DFT results

We ran r²SCAN on tetragonal intermetallic ScMgPd<sub>2</sub> (space group P4/mmm) and found that its resistivity at 300 K (a) is 9.0 μΩ cm and its resistivity at 300 K (c) is 7.9 μΩ cm.
When holes in the valence band of 3R-molybdenum ditelluride is calculated with r2SCAN+SOC (remark: The undoped crystal's own electrons and holes change the coefficient by 10 μV/K or more up to 10¹⁹ per cm³ at 900 K, and the second set's often at heavier doping and lower temperature too. Those values hang on the gap, and on giving electrons and holes the same relaxation time. r2SCAN usually makes a gap too narrow. HSE06 gives these bands a gap of 1.18 eV), the Seebeck coefficient at 600 K (doping 1e+18 per cm³) is 690 μV/K, the Seebeck coefficient at 600 K (doping 1e+19 per cm³) is 497 μV/K, the Seebeck coefficient at 600 K (doping 1e+20 per cm³) is 302 μV/K and the Seebeck coefficient at 600 K (doping 1e+21 per cm³) is 132 μV/K.